First-principles data

Formula, Space group, Functional, Mean distance from Re to its 14 nearest neighbours [Å]
intermetallic Ta4ReWMn2, Pmm2, DFT-r2SCAN, 2.915